Simulation summary

Q: What does DFT (r2SCAN) give for Pd₂Sb (space group #194)?
A: The spectral width of the hyperbolic region is 0.00 eV, the C* is 7, the lightness L* is 78, the red–green coordinate a* is -1, the CIELAB b* is 7 and the plasma energy (minimum over polarisation directions) is 5.13 eV.

Task: estimate the DFT (r2SCAN) result for Mg₂PtCd (space group #225).
Answer: spectral width of the hyperbolic region 0.00 eV, C* 6, lightness L* 90, red–green coordinate a* -6, CIELAB b* 1 and plasma energy (minimum over polarisation directions) 7.79 eV

Q: What does DFT (r2SCAN) give for Cu₂IrCl₆ (space group #148)?
A: The spectral width of the hyperbolic region is 0.00 eV, the C* is 8, the lightness L* is 52, the red–green coordinate a* is -8, the CIELAB b* is -3 and the plasma energy (minimum over polarisation directions) is 0.80 eV.

Task: estimate the DFT (r2SCAN) result for MgPd₂Sn (space group #63).
Answer: spectral width of the hyperbolic region 0.00 eV, C* 7, lightness L* 81, red–green coordinate a* -1, CIELAB b* 7 and plasma energy (minimum over polarisation directions) 5.00 eV

Task: estimate the r2SCAN+rVV10 result for 1T-RhTe2 (space group P-3m1).
Answer: spectral width of the hyperbolic region 0.00 eV, C* 1, lightness L* 79, red–green coordinate a* -1, CIELAB b* -1 and plasma energy (minimum over polarisation directions) 4.31 eV

Q: What does r2SCAN+rVV10 give for NaMg₂AgP (space group #129)?
A: The spectral width of the hyperbolic region is 0.00 eV, the C* is 5, the lightness L* is 73, the red–green coordinate a* is -4, the CIELAB b* is 3 and the plasma energy (minimum over polarisation directions) is 1.94 eV.

Task: estimate the DFT (r2SCAN) result for Hf₂Zr₂CN₃ (space group #166).
Answer: spectral width of the hyperbolic region 0.00 eV, C* 54, lightness L* 89, red–green coordinate a* -2, CIELAB b* 54 and plasma energy (minimum over polarisation directions) 6.63 eV

Task: estimate the DFT (r2SCAN) result for Hf₄In₅Al (space group #83).
Answer: spectral width of the hyperbolic region 0.00 eV, C* 2, lightness L* 76, red–green coordinate a* 1, CIELAB b* -1 and plasma energy (minimum over polarisation directions) 3.09 eV

Q: What does DFT (r2SCAN) give for SrCaCu4Si4 (space group P4/mmm)?
A: The spectral width of the hyperbolic region is 0.00 eV, the C* is 2, the lightness L* is 67, the red–green coordinate a* is 1, the CIELAB b* is -2 and the plasma energy (minimum over polarisation directions) is 5.41 eV.

Task: estimate the r2SCAN+rVV10 result for Mg₂PdIn₂ (space group #123).
Answer: spectral width of the hyperbolic region 0.00 eV, C* 4, lightness L* 93, red–green coordinate a* -1, CIELAB b* 4 and plasma energy (minimum over polarisation directions) 5.71 eV

Q: What does DFT (r2SCAN) give for LiBaIn₃ (space group #119)?
A: The spectral width of the hyperbolic region is 0.00 eV, the C* is 2, the lightness L* is 78, the red–green coordinate a* is -1, the CIELAB b* is 1 and the plasma energy (minimum over polarisation directions) is 3.95 eV.

Q: What does DFT (r2SCAN) give for BaCu₂Ge₂ (space group #139)?
A: The spectral width of the hyperbolic region is 0.00 eV, the C* is 1, the lightness L* is 75, the red–green coordinate a* is -1, the CIELAB b* is 0.00 and the plasma energy (minimum over polarisation directions) is 4.97 eV.

Q: What does DFT (r2SCAN) give for Re₂P (space group #62)?
A: The spectral width of the hyperbolic region is 0.00 eV, the C* is 2, the lightness L* is 78, the red–green coordinate a* is 0.00, the CIELAB b* is 2 and the plasma energy (minimum over polarisation directions) is 3.82 eV.

Q: What does DFT (r2SCAN) give for hafnium tritelluride (space group #59)?
A: The spectral width of the hyperbolic region is 0.30 eV, the C* is 10, the lightness L* is 68, the red–green coordinate a* is 3, the CIELAB b* is 9 and the plasma energy (minimum over polarisation directions) is 1.51 eV.

Task: estimate the DFT (r2SCAN) result for YPtGa (space group Pnma).
Answer: spectral width of the hyperbolic region 0.00 eV, C* 7, lightness L* 74, red–green coordinate a* 4, CIELAB b* 6 and plasma energy (minimum over polarisation directions) 3.42 eV

Q: What does DFT (r2SCAN) give for ZrNiAl (space group #189)?
A: The spectral width of the hyperbolic region is 0.29 eV, the C* is 3, the lightness L* is 80, the red–green coordinate a* is -2, the CIELAB b* is 2 and the plasma energy (minimum over polarisation directions) is 1.14 eV.

Q: What does DFT (r2SCAN) give for Li₄Sr₃Mg₁₃P₄ (space group #129)?
A: The spectral width of the hyperbolic region is 0.02 eV, the C* is 19, the lightness L* is 87, the red–green coordinate a* is -2, the CIELAB b* is 19 and the plasma energy (minimum over polarisation directions) is 0.00 eV.

Q: What does DFT (r2SCAN) give for RaZn₂ (space group #191)?
A: The spectral width of the hyperbolic region is 0.00 eV, the C* is 13, the lightness L* is 84, the red–green coordinate a* is -2, the CIELAB b* is 13 and the plasma energy (minimum over polarisation directions) is 4.51 eV.

Q: What does DFT (r2SCAN) give for AgPt₃O₆ (space group #65)?
A: The spectral width of the hyperbolic region is 0.34 eV, the C* is 4, the lightness L* is 67, the red–green coordinate a* is 0.00, the CIELAB b* is 4 and the plasma energy (minimum over polarisation directions) is 1.72 eV.

Task: estimate the DFT (r2SCAN) result for Mg2AgAu (space group Fm-3m).
Answer: spectral width of the hyperbolic region 0.00 eV, C* 5, lightness L* 92, red–green coordinate a* -4, CIELAB b* -3 and plasma energy (minimum over polarisation directions) 8.35 eV

Q: What does DFT (r2SCAN) give for TiWRe₂ (space group #225)?
A: The spectral width of the hyperbolic region is 0.00 eV, the C* is 4, the lightness L* is 79, the red–green coordinate a* is 3, the CIELAB b* is 2 and the plasma energy (minimum over polarisation directions) is 3.93 eV.

Q: What does DFT (r2SCAN) give for CaNi2Si (space group Cmcm)?
A: The spectral width of the hyperbolic region is 0.12 eV, the C* is 5, the lightness L* is 78, the red–green coordinate a* is -2, the CIELAB b* is 5 and the plasma energy (minimum over polarisation directions) is 1.57 eV.

Q: What does DFT (r2SCAN) give for Mg₂HgGa (space group #225)?
A: The spectral width of the hyperbolic region is 0.00 eV, the C* is 31, the lightness L* is 96, the red–green coordinate a* is -8, the CIELAB b* is 29 and the plasma energy (minimum over polarisation directions) is 9.84 eV.

Q: What does DFT (r2SCAN) give for Ca3In10Sb2Te (space group P4/mmm)?
A: The spectral width of the hyperbolic region is 0.00 eV, the C* is 1, the lightness L* is 90, the red–green coordinate a* is 0.00, the CIELAB b* is 1 and the plasma energy (minimum over polarisation directions) is 1.89 eV.